## Ca3ZnON2 in P4/mmm, holes
HSE06 + SOC results
Seebeck coefficient at 300 K (doping 1e+18 per cm³): 556 μV/K
Seebeck coefficient at 300 K (doping 1e+19 per cm³): 360 μV/K
Seebeck coefficient at 300 K (doping 1e+20 per cm³): 182 μV/K
Seebeck coefficient at 300 K (doping 1e+21 per cm³): 46 μV/K

## monoclinic P2Se in No. 11, temp. 300 K
r²SCAN+rVV10 results
median free path (heat carriers): 42 nm
median speed (heat carriers): 2.5 km/s
median lifetime (heat carriers): 14 ps

## monoclinic K3BaCu7S6 in No. 12, holes
HSE06 + SOC results
Seebeck coefficient at 900 K (doping 1e+18 per cm³): 633 μV/K
Seebeck coefficient at 900 K (doping 1e+19 per cm³): 494 μV/K
Seebeck coefficient at 900 K (doping 1e+20 per cm³): 298 μV/K
Seebeck coefficient at 900 K (doping 1e+21 per cm³): 116 μV/K

## rhombohedral Mg4TeSe3 in No. 160
r²SCAN+rVV10 and r²SCAN results
strongest Raman line: 331 cm-1
strongest Raman line percent of area: 24
strongest Raman line efficiency: 21 ×10⁻⁹ per cm per sr
total Raman efficiency: 89 ×10⁻⁹ per cm per sr
mean electronic permittivity: 4.48